Computed values

[PBEsol on HSE06 geometries] hexagonal gallium mononitride, substitutional ruthenium impurity at the gallium site, charge -1, spin 2, about Cs symmetry, nucleus: N with 3 Ga at 1.89 to 1.91 Å and 1 Ru at 2.16 Å, 2.16 Å from the atom with the most spin (remark: the ground state is unsure): ¹⁴N Fermi contact hyperfine constant = 4.58 MHz, axial part b of the ¹⁴N hyperfine interaction (A∥ = a_iso + 2b) = 0.93 MHz, e²Qq/h (¹⁴N) = -0.68 MHz, Voronoi spin population of the atom = 0.184 electrons
[HSE06] h-BN in P63/mmc, Al on B's site next to Si on B's site, at the measured lattice, charge 0, spin 1/2, about C1 symmetry, nucleus: N with 2 B at 1.43 to 1.44 Å and 1 Si at 1.71 Å, 1.71 Å from the atom with the most spin: ¹⁴N Fermi contact hyperfine constant = 18.4 MHz, axial part b of the ¹⁴N hyperfine interaction (A∥ = a_iso + 2b) = 2.86 MHz, e²Qq/h (¹⁴N) = -1.01 MHz, asymmetry parameter of the electric-field-gradient (EFG) tensor = 0.30, Voronoi spin population of the atom = 0.054 electrons, local s-channel spin population (PAW-sphere projection) = 0.006 electrons
[DD-PBE0 on HSE06 geometries] 2H-aluminium nitride, substitutional technetium impurity at the aluminum site, charge -1, spin 5/2, about C3v symmetry, nucleus: N with 3 Al at 1.84 to 1.85 Å and 1 Tc at 2.14 Å, 2.14 Å from the atom with the most spin: ¹⁴N Fermi contact hyperfine constant = 1.41 MHz, axial part b of the ¹⁴N hyperfine interaction (A∥ = a_iso + 2b) = -0.06 MHz, e²Qq/h (¹⁴N) = 0.34 MHz, Voronoi spin population of the atom = 0.169 electrons
[r²SCAN on HSE06 geometries] beta-trisilicon tetranitride in P63/m, substitutional rhenium impurity at the silicon site, charge 0, spin 1/2, about Cs symmetry, nucleus: N with 2 Si at 1.69 to 1.71 Å and 1 Re at 1.92 Å, 1.92 Å from the atom with the most spin, mean of 2 alike (remark: in a test radical the isotropic part was over 25% off the all-electron value): ¹⁴N Fermi contact hyperfine constant = 3.42 MHz, axial part b of the ¹⁴N hyperfine interaction (A∥ = a_iso + 2b) = 5.16 MHz
[HSE06] hafnium(IV) oxide in Pca21, nitrogen–strontium complex (N_O–Sr_Hf), charge 0, spin 1/2, on the O site with 3 Hf at a mean 2.10 Å, about C1 symmetry, nucleus: N with 1 O at 1.38 Å, 2 Hf at 2.16 to 2.17 Å and 1 Sr at 2.71 Å, part of the defect and with the most spin (remark: the electron may be partly the host's own): ¹⁴N Fermi contact hyperfine constant = 28.5 MHz, axial part b of the ¹⁴N hyperfine interaction (A∥ = a_iso + 2b) = 39.5 MHz, e²Qq/h (¹⁴N) = -6.72 MHz, asymmetry parameter of the electric-field-gradient (EFG) tensor = 0.60, Voronoi spin population of the atom = 0.749 electrons, local s-channel spin population (PAW-sphere projection) = 0.020 electrons
[HSE06] diamond (carbon), nitrogen–sulfur complex (N_C–S_C), charge 0, spin 1/2, about Cs symmetry, nucleus: N with 3 C at 1.44 to 1.45 Å, part of the defect, 2.13 Å from the atom with the most spin (remark: this charge is never the stable one): ¹⁴N Fermi contact hyperfine constant = 0.44 MHz, axial part b of the ¹⁴N hyperfine interaction (A∥ = a_iso + 2b) = 0.61 MHz, e²Qq/h (¹⁴N) = -8.56 MHz, asymmetry parameter of the electric-field-gradient (EFG) tensor = 0.02, Voronoi spin population of the atom = 0.017 electrons, spin-up minus spin-down p occupation in the atom's PAW sphere = 0.007 electrons
[PBEsol on HSE06 geometries] monoclinic ZrO2 in P21/c, N on O's site next to N on O's site, charge -1, spin 1/2, on the O site with 4 Zr at a mean 2.21 Å and the O site with 4 Zr at a mean 2.21 Å, about Ci symmetry, nucleus: N with 4 Zr at 2.12 to 2.27 Å, part of the defect and with the most spin, mean of 2 alike (remark: this charge is never the stable one): ¹⁴N Fermi contact hyperfine constant = 12.0 MHz, axial part b of the ¹⁴N hyperfine interaction (A∥ = a_iso + 2b) = 17.7 MHz, e²Qq/h (¹⁴N) = 3.28 MHz, Voronoi spin population of the atom = 0.386 electrons
[r²SCAN on HSE06 geometries] sinoite (disilicon dinitride oxide), substitutional nickel impurity at the silicon site, charge 0, spin 2, about C1 symmetry, nucleus: N with 2 Si at 1.70 Å and 1 Ni at 1.84 Å, 1.84 Å from the atom with the most spin (remark: in a test radical the isotropic part was over 25% off the all-electron value): ¹⁴N Fermi contact hyperfine constant = 12.3 MHz, axial part b of the ¹⁴N hyperfine interaction (A∥ = a_iso + 2b) = -2.22 MHz